{"compound": "Li2TiGeO5", "space_group": "Pmn21", "method": "r2SCAN meta-GGA", "volume [Å³ per atom]": 10.7}
{"compound": "Rb2NaTaS4", "space_group": "C2", "method": "DD-r2SCANH with spin-orbit coupling", "calculated band gap [eV]": 4.88}